DFT results

Task: estimate the r2SCAN meta-GGA result for marcasite-type NaO$_2$.
Answer: calculated minimum direct energy gap 0.81 eV

Task: estimate the r2SCAN+U result for CrZrTaO6 [P42nm] (at 300 K).
Answer: median mean free path of heat carriers 53 nm, median group speed of heat-conducting phonon modes 3.4 km s⁻¹ and median relaxation time τ of the heat carriers 11 ps

Q: What does r2SCAN+rVV10 give for ordered FrBr$_{0.75}$Cl$_{0.25}$ [Pm-3m, #221]?
A: The rms atomic displacement of francium per Cartesian direction at 0 K is 0.049 Å, the rms atomic displacement of bromine per Cartesian direction at 0 K is 0.061 Å and the rms atomic displacement of chlorine per Cartesian direction at 0 K is 0.078 Å.

Task: estimate the r2SCAN with spin–orbit coupling result for electrons in the conduction band of CaAl2Si2-type BaMg$_2$As$_2$ [P-3m1, #164].
Answer: thermopower at 600 K for a doping level of 1e+18 cm⁻³ -618 uV/K, thermopower at 600 K for a doping level of 1e+19 cm⁻³ -420 uV/K, thermopower at 600 K for a doping level of 1e+20 cm⁻³ -229 uV/K and thermopower at 600 K for a doping level of 1e+21 cm⁻³ -78 uV/K

Q: What does r2SCAN with spin–orbit coupling give for free holes in RbAuO$_2$ [Cmcm, #63]?
A: The thermopower at 600 K for a doping level of 1e+18 cm⁻³ is 802 uV/K, the thermopower at 600 K for a doping level of 1e+19 cm⁻³ is 603 uV/K, the thermopower at 600 K for a doping level of 1e+20 cm⁻³ is 405 uV/K and the thermopower at 600 K for a doping level of 1e+21 cm⁻³ is 211 uV/K.

Q: What does r2SCAN with spin–orbit coupling give for electrons in the conduction band of rock-salt InN [Fm-3m, #225] (remark: The undoped crystal's own electrons and holes change the coefficient by 10 μV/K or more up to 10¹⁸ per cm³ at 600 K and up to 10¹⁹ at 900 K, and the second set's often at heavier doping and lower temperature too. Those values hang on the gap, and on giving electrons and holes the same relaxation time. r2SCAN usually makes a gap too narrow. HSE06 gives these bands a gap of 0.96 eV)?
A: The thermopower at 900 K for a doping level of 1e+18 cm⁻³ is -62 uV/K and the thermopower at 900 K for a doping level of 1e+19 cm⁻³ is -117 uV/K.

Q: What does r2SCAN meta-GGA give for Zn2SiO4 [R-3] (at 600 K)?
A: The median mean free path of heat carriers is 29 nm, the median group speed of heat-conducting phonon modes is 2.7 km s⁻¹ and the median relaxation time τ of the heat carriers is 8.7 ps.

Q: What does r2SCAN meta-GGA give for hexagonal BaTiS$_3$ [P6$_3$/mmc, #194]?
A: The percentage change in lattice constant a for a volume change of 1% is 0.36 and the Δc/c$_0$ in percent at a ΔV/V$_0$ of 1% is 0.27.

Task: estimate the r2SCAN+rVV10 result for beta-AuSe [C2/m].
Answer: average frequency weighted by the Au partial VDOS 91 cm^-1 and average frequency weighted by the Se partial VDOS 172 cm^-1

Q: What does r2SCAN meta-GGA give for Gd$_2$OS$_2$ [P2$_1$/c, #14] (T = 300 K)?
A: The median mean free path of heat carriers is 44 nm, the median group speed of heat-conducting phonon modes is 2.3 km s⁻¹ and the median relaxation time τ of the heat carriers is 17 ps.

Task: estimate the r2SCAN meta-GGA result for LiBaAs [P-6m2] (remark: signs depend on the cell's orientation).
Answer: nonlinear optical coefficient d$_{22}$ 46.0 pm/V

Q: What does r2SCAN meta-GGA give for ZrGeO$_4$ [I4$_1$/a, #88] (T = 300 K)?
A: The frequency at 50% cumulative lattice thermal conductivity is 96 cm^-1 and the frequency at 90% cumulative lattice thermal conductivity is 264 cm^-1.

Q: What does r2SCAN meta-GGA give for Pr$_3$SbO$_7$ [Cmcm, #63] (remark: 4f levels left out)?
A: The calculated minimum direct energy gap is 3.86 eV, the bandgap calculated with spin–orbit coupling (SOC) is 3.57 eV and the calculated minimum vertical band gap in the presence of SOC is 3.83 eV.

Q: What does HSE06 hybrid DFT give for Rb2FeI4 [P21]?
A: The electronic contribution to the dielectric constant is 3.24, the refr. index is 1.80, the birefringence Δn is 0.015, the reflectivity below the band gap is 0.082 and the α$_e$ is 30.7 Å³ per formula unit.

Q: What does r2SCAN meta-GGA give for Ti$_3$O [P-31c, #163]?
A: The dν/dP of the highest-wavenumber mode is 5.1 cm-1/GPa, the Grüneisen parameter of the highest-frequency mode is 1.72, the γ$_{min}$ for phonon modes with ω ≥ 50 cm-1 is 0.5 and the B$_0$ is 166 GPa.

Task: estimate the r2SCAN meta-GGA result for LaGaTiO$_5$ [C2/c, #15].
Answer: centre of the most intense infrared absorption band 267 cm^-1, intensity of the strongest infrared line 1410 km/mol, infrared intensity sum 10869 km/mol and highest LO frequency of the IR-active modes 763 cm^-1